DFT results

Calculations on Ir7RhNi2 in P3m1 with mBEEF (remark: doubtful: the average over energy may be far from the value at the Fermi level itself, and can even change the other way) yield a DOS within ~0.2 eV of EF of 1.281 states/eV per atom. Calculations on β-W-type Nb3In (+1.5% uniaxial deformation along [110]) with MS1 yield a DOS within ~0.2 eV of EF of 1.375 states/eV per atom. With DFT (r2SCAN), we obtain for TaRhNiZn in I-4m2 (with the lattice vectors of TaRhPtZn) (remark: doubtful: the average over energy may be far from the value at the Fermi level itself, and can even change the other way) a DOS within ~0.2 eV of EF of 0.642 states/eV per atom and a ⟨vF⟩ of 1.503 10⁵ m/s. With r2SCAN+rVV10, we obtain for MoSn2S2Se4 in P3m1 (at 3 GPa) a DOS within ~0.2 eV of EF of 0.162 states/eV per atom. With HSEsol, we obtain for La3Al4Ge2 in C2/m a DOS within ~0.2 eV of EF of 0.291 states/eV per atom. With hybrid DFT (HSE06), we obtain for BaCo2Ge in P63/mmc a DOS within ~0.2 eV of EF of 0.263 states/eV per atom, a DOS spin polarization near EF of 5.28 % and a maximum local spin moment of 2.015 μB. With DFT (r2SCAN), we obtain for PtCu6 in Fmmm a DOS within ~0.2 eV of EF of 0.311 states/eV per atom. With HLE17, we obtain for Co8Pt in I4/mmm a DOS within ~0.2 eV of EF of 0.780 states/eV per atom, a DOS spin polarization near EF of -73.30 % and a maximum local spin moment of 1.774 μB. With AM05, we obtain for ScPtCu2 in P4/mmm a DOS within ~0.2 eV of EF of 0.631 states/eV per atom and a ⟨vF⟩ of 4.287 10⁵ m/s. Calculations on MoPd8 in I4/mmm (+0.75% biaxial strain in the (001) plane) with r2SCAN-L (remark: doubtful: the average over energy may be far from the value at the Fermi level itself, and can even change the other way) yield a DOS within ~0.2 eV of EF of 0.872 states/eV per atom. With DFT (r2SCAN), we obtain for Mn2Zr2CGe2 in I4/mmm a DOS within ~0.2 eV of EF of 0.443 states/eV per atom, a DOS spin polarization near EF of -11.43 % and a maximum local spin moment of 3.037 μB. With DFT (r2SCAN), we obtain for CaRuC in P4/nmm (at 3 GPa) a DOS within ~0.2 eV of EF of 0.458 states/eV per atom. With TPSS, we obtain for Ru2Ni2Ge3Si in Pm a DOS within ~0.2 eV of EF of 0.342 states/eV per atom. With DFT-PBEsol, we obtain for CaNiSn in P4/nmm (-2% uniaxial strain along [001]) a DOS within ~0.2 eV of EF of 0.719 states/eV per atom, an energy difference ΔE with respect to the unstrained lattice of 2.461 meV per atom and a longitudinal stress in uniaxial tension (+) or compression (−) of -1.717 GPa. With DFT (r2SCAN), we obtain for Fe3CoSi4 in R3 ((0001) in-plane biaxial strain of +1.2%) a DOS within ~0.2 eV of EF of 0.429 states/eV per atom, a DOS spin polarization near EF of -63.37 % and a maximum local spin moment of 1.200 μB. With DFT (r2SCAN), we obtain for MgIn2 in I4/mmm (+4.5% uniaxial deformation along [110]) a DOS within ~0.2 eV of EF of 0.413 states/eV per atom, a ⟨vF⟩ of 12.02 10⁵ m/s and a longitudinal stress in uniaxial tension (+) or compression (−) of 1.153 GPa. Calculations on Mn4Pt2CuAg in C222 with HISS yield a DOS within ~0.2 eV of EF of 0.276 states/eV per atom, a DOS spin polarization near EF of -0.47 % and a maximum local spin moment of 4.417 μB. With MS1, we obtain for B11 TiCu a DOS within ~0.2 eV of EF of 0.587 states/eV per atom and a ⟨vF⟩ of 3.814 10⁵ m/s. With DFT (r2SCAN), we obtain for V3Mo5 in P4/mmm a DOS within ~0.2 eV of EF of 0.562 states/eV per atom. With hybrid DFT (HSE06), we obtain for TaCo5Al4 in P4/mmm a DOS within ~0.2 eV of EF of 0.176 states/eV per atom. Calculations on RuCu8 in I4/mmm with DFT (r2SCAN) yield a DOS within ~0.2 eV of EF of 0.635 states/eV per atom. With DFT (r2SCAN), we obtain for Ti3Mg5 in Pmmm a DOS within ~0.2 eV of EF of 0.611 states/eV per atom, a DOS spin polarization near EF of 6.14 % and a maximum local spin moment of 0.886 μB. With rVV10, we obtain for Hf3Te2 in I4/mmm (+2.25% uniaxial strain along [100]) a DOS within ~0.2 eV of EF of 0.527 states/eV per atom, an energy difference ΔE with respect to the unstrained lattice of 3.220 meV per atom and a longitudinal stress in uniaxial tension (+) or compression (−) of 2.021 GPa. Calculations on AgAl3 in P63/mmc (on the lattice of RuAl3) with SCAN yield a DOS within ~0.2 eV of EF of 0.425 states/eV per atom.